First-principles data

Calculations on the reaction O-AlMe(OiPr)* + O3 → O-Al(OiPr)(CH2-OOOH)* (oxidant's insertion; following O-H* + AlMe2(OiPr) → O-AlMe(OiPr)* + CH4; the grafted Al is bonded to one O and one OH of the surface) on hydroxylated (101) surface of α-cristobalite SiO2, 4.9 OH nm⁻², all single silanols (A = 1.63 nm² per surface cell) with transition-state theory on HSE06-D3(BJ)//r²SCAN+rVV10 (remark: not checked against measurements; one determinant describes ozone poorly) yield a log10(rate/s⁻¹) per free site from the gas at 1 Torr, 100 °C of -2.0, a log10(rate/s⁻¹) per free site from the gas at 1 Torr, 200 °C of -1.2, a log10(rate/s⁻¹) per free site from the gas at 1 Torr, 300 °C of -0.6, a log10(rate/s⁻¹) per free site from the gas at 1 Torr, 400 °C of -0.2, a log10 of the rate coefficient in s⁻¹ for crossing the barrier out of the adsorbed state at 100 °C of 5.2 and a log10 of the rate coefficient in s⁻¹ for crossing the barrier out of the adsorbed state at 200 °C of 6.6.
With transition-state theory on RPBE//r²SCAN+rVV10, we obtain for the etch step (*N)2SiF2 + HF(g) → (*N)SiF3 + *NH (HF breaking the Si-N back bond; once the site has reacted with 1 HF) on a-Si3N4 surface model with 4.3 NH2 sites and 4.3 NH sites per nm² (Si center, neighbors before reaction F (1.59 Å), F (1.61 Å), N (1.73 Å) and N (1.75 Å), scission of the 1.73 Å bond, 1.16 nm² cell) (remark: r2SCAN+rVV10 missed its lab check on barriers; its edge-sharing tetrahedra may be unusually reactive; one patch of a glass that a learned potential made; one site of one small amorphous model; the surface is metastable, as it has a lower form) a log10(r/s⁻¹) for barrier crossing per vacant site from the gas at 1 Torr and 25 °C of -17.4, a log10(r/s⁻¹) for barrier crossing per vacant site from the gas at 1 Torr and 250 °C of -8.9 and a log10(r/s⁻¹) for barrier crossing per vacant site from the gas at 1 Torr and 600 °C of -4.3.
With transition-state theory on HSE06-D3(BJ)//r²SCAN+rVV10, we obtain for the etch step F2(g) → F (on a further Si) + F (on the site's neighbour Si and the site's own Sn), with the surface's Si-Sn (the named bond) parted (the first reaction of F2 near the Sn-Si back bond of (*Si)2SnF2; once the site has reacted with 1 F2; Sn in place of the reacting Si atom) on F-Si(100) surface (2×1, 1 F on each dimer atom) (simulation cell of 1.18 nm²) (remark: r2SCAN+rVV10 missed its lab check on barriers; another bond may react more easily; the saddle may be that of another motion) a log10(r/s⁻¹) for barrier crossing per vacant site from the gas at 1 Torr and 25 °C of 2.6, a log10(r/s⁻¹) for barrier crossing per vacant site from the gas at 1 Torr and 250 °C of 3.0 and a log10(r/s⁻¹) for barrier crossing per vacant site from the gas at 1 Torr and 600 °C of 3.3.
With transition-state theory on HSE06-D3(BJ)//r²SCAN+rVV10, we obtain for the etch step SOCl2(g) → Cl (on 1 Ti) + SOCl (on 1 O and 1 Ti) (SOCl2 breaking its S-Cl bond) on pristine anatase TiO2(101) (simulation cell of 1.16 nm²) (remark: not checked against measurements) a log10(r/s⁻¹) for barrier crossing per vacant site from the gas at 1 Torr and 250 °C of 2.8, a log10(r/s⁻¹) for barrier crossing per vacant site from the gas at 1 Torr and 600 °C of 1.9, a common logarithm of the rate coefficient in s⁻¹ for crossing the barrier from the adsorbed state at 25 °C of 2.2, a common logarithm of the rate coefficient in s⁻¹ for crossing the barrier from the adsorbed state at 250 °C of 6.4 and a common logarithm of the rate coefficient in s⁻¹ for crossing the barrier from the adsorbed state at 600 °C of 8.7.